Simulation summary

HfCl$_{4}$ on clean 4H-SiC(11$\bar{2}$0), coverage 0.93 per nm², intact; r2SCAN+rVV10; shortest bond from adsorbate Cl to surface Si 2.21 Å; shortest bond from adsorbate Hf to surface C 2.17 Å; largest change in Hf-Cl bond length on adsorption 0.286 Å
atomic Cl adsorbed on Co/Si-terminated CoSi2(110); rev-vdW-DF2; shortest bond from adsorbate Cl to surface Si 2.22 Å; shortest bond from adsorbate Cl to surface Co 2.39 Å
atomic Cl adsorbed on Ni/Si-terminated NiSi(111) precovered with 3.5 Cl per nm², 1.16 nm² cell; rev-vdW-DF2; shortest bond from adsorbate Cl to surface Si 2.11 Å
adsorbed Cl atom on Si-terminated tetragonal MoSi$_{2}$(112) in the presence of preadsorbed N (9.7 atoms nm⁻²), 1.24 nm² cell; rev-vdW-DF2 (remark: the surface itself rearranges; the layer has a lower arrangement that the search missed; may include a further rebuilding of the surface); shortest bond from adsorbate Cl to surface Si 2.06 Å
atomic Cl on Si-terminated PtSi(011) (axes b < a < c); rev-vdW-DF2; shortest bond from adsorbate Cl to surface Si 2.07 Å
atomic Cl adsorbed on dried amorphous SiO2, with strained, exposed Si and 1.4 free OH per nm², coverage 0.69 per nm²; r2SCAN+rVV10 (remark: one small patch, and a learned potential made the glass; the surface is metastable, as it has a lower form); shortest bond from adsorbate Cl to surface Si 2.06 Å
atomic Cl adsorbed on Si(111), with one Cl on each top Si atom, coverage 0.87 per nm²; r2SCAN+rVV10 (remark: a bond of the surface opens); shortest bond from adsorbate Cl to surface Si 2.07 Å
Cl/β-Si$_{3}$N$_{4}$(0001) (bare surface), coverage 0.67 per nm²; r2SCAN+rVV10 (remark: the surface is metastable, as it has a lower form); shortest bond from adsorbate Cl to surface Si 2.02 Å
TiCpCl3 adsorbed on Si-terminated C49-TiSi2(021) (axes a < c < b); rev-vdW-DF2; shortest bond from adsorbate Cl to surface Si 2.39 Å; shortest bond from adsorbate Cl to surface Ti 2.67 Å; longest Ti-C bond length within the adsorbate 2.40 Å; longest C-C bond length within the adsorbate 1.43 Å; longest Ti-Cl bond length within the adsorbate 2.44 Å